{"formula": "bare monoclinic ZrO2(001)", "case": "ordered monolayer of the carboxylic acid C9H18O2 (R-COOH → RCOO* + H*, R = octyl, H* on a surface anion), 2.48 molecules per nm², 2 per cell", "xc": "BEEF-vdW on rev-vdW-DF2 geometries", "remark": "not checked against measurements; the surface may rebuild to a lower form; includes a rearrangement of the surface", "average reaction energy per adsorbate (uncoated surface and gas as reference, negative = favourable) [eV]": -2.33}
{"formula": "bare rutile TiO2(110)", "case": "ordered monolayer of the thiol C11H24OS (R-SH → RS* + H*, R = 11-hydroxyundecyl, H* on a surface anion), 5.23 molecules per square nanometre, with 2 in the computational cell", "xc": "r²SCAN+rVV10 on rev-vdW-DF2 geometries", "remark": "not checked against measurements; sensitive to the slab's thickness; not every molecule is bonded to the surface; protons moved, so the layer isn't quite the equation's product", "average reaction energy per adsorbate (uncoated surface and gas as reference, negative = favourable) [eV]": -1.65}
{"formula": "bare RuAl(110)", "case": "ordered monolayer of the carboxylic acid C12H25NO2 (R-COOH → RCOO* + ½ H2, R = 11-aminoundecyl), 5.32 molecules per nm², 2 per cell", "xc": "BEEF-vdW on rev-vdW-DF2 geometries", "remark": "not checked against measurements; r2SCAN+rVV10's magnetism here may be an artefact", "average reaction energy per adsorbate (uncoated surface and gas as reference, negative = favourable) [eV]": -1.77, "surface work function prior to functionalisation [eV]": 4.91}
{"formula": "bare CoSi2(111), ending in a Si-Co-Si trilayer", "case": "ordered monolayer of the thiol C12H26S (R-SH → RS* + ½ H2, R = dodecyl), 3.28 molecules per nm², 2 per cell", "xc": "rev-vdW-DF2", "remark": "not checked against measurements", "average reaction energy per adsorbate (uncoated surface and gas as reference, negative = favourable) [eV]": -2.32, "area-normalized reaction energy with respect to the uncoated substrate and the vapor (negative values favorable) [eV/nm²]": -7.6, "surface work function prior to functionalisation [eV]": 5.32}
{"formula": "bare Al(111) surface", "case": "ordered monolayer of the carboxylic acid C8H8O2 (R-COOH → RCOO* + ½ H2, R = benzyl), 3.63 molecules per square nanometre, with 1 in the computational cell", "xc": "r²SCAN+rVV10 on rev-vdW-DF2 geometries", "remark": "not checked against measurements; a thicker slab binds a little more weakly", "average reaction energy per adsorbate (uncoated surface and gas as reference, negative = favourable) [eV]": -2.33}
{"formula": "bare Pt(111) surface", "case": "ordered monolayer of the alkyne C20H38 (R-C≡CH → RCC* + ½ H2, R = octadecyl), 4.28 molecules per square nanometre, with 2 in the computational cell", "xc": "optB88-vdW on rev-vdW-DF2 geometries", "remark": "not checked against measurements; includes a rearrangement of the surface", "average reaction energy per adsorbate (uncoated surface and gas as reference, negative = favourable) [eV]": -3.17}
{"formula": "bare hexagonal La2O3(0001)", "case": "ordered monolayer of the phosphonic acid C10H6F17O3P (R-PO(OH)2 → RPO3H* + H*, R = 1H,1H,2H,2H-perfluorodecyl, H* on a surface anion), 2.49 molecules per nm², 1 per cell", "xc": "rev-vdW-DF2", "remark": "not checked against measurements; protons moved, so the layer isn't quite the equation's product; includes a rearrangement of the surface", "average reaction energy per adsorbate (uncoated surface and gas as reference, negative = favourable) [eV]": -4.19, "area-normalized reaction energy with respect to the uncoated substrate and the vapor (negative values favorable) [eV/nm²]": -10.5}
{"formula": "bare Rh(111) surface", "case": "ordered monolayer of the amine C6H7N (R-NH2 → RNH2*, R = phenyl), 4.02 molecules per square nanometre, with 2 in the computational cell", "xc": "BEEF-vdW on rev-vdW-DF2 geometries", "remark": "not checked against measurements", "average reaction energy per adsorbate (uncoated surface and gas as reference, negative = favourable) [eV]": -0.62, "surface work function prior to functionalisation [eV]": 5.36}